DFT results

r2SCAN with semicore states predicts that an O atom (bonded to 2 Ga and 1 Zn at 1.87 to 2.03 Å) in amorphous InGaZnO4 of low density (5.53 g/cm³) (defect-free, quenched sample 3) (remark: such values missed their lab check; a learned potential made the glass) has a quadrupole coupling C_Q of ¹⁷O of 4.40 MHz.